Computed values

compound & system & theory & remark & result \\
\hline
CHCHCHCCCO adsorbate on Ru(10-11) & - & optB88-vdW//rev-vdW-DF2 & the same calculation in rev-vdW-DF2 missed its lab check & ΔE$_f$ (vs. CH$_4$(g), H$_2$O(g), H$_2$(g)) 5.81 eV \\
one F atom replacing one O atom in a-InGaZnO$_4$ & former O site (originally Zn/Zn/In/Zn neighbors at 1.92/1.95/2.09/2.22 Å), E$_F$ at CB edge, vs. 1/2 F$_2$ and 1/2 O$_2$ & r2SCAN meta-GGA & a learned potential made the glass; not checked against measurements; one site in one model & charged-state formation energy (q = +1) -1.30 eV \\
atomic H adsorbed on Mo(110) precovered with 4.6 CN per nm² & 1.75 nm² cell & r2SCAN+rVV10//rev-vdW-DF2 & the same calculation in rev-vdW-DF2 missed its lab check on clean surfaces & energy of formation from H$_2$(g) -0.63 eV \\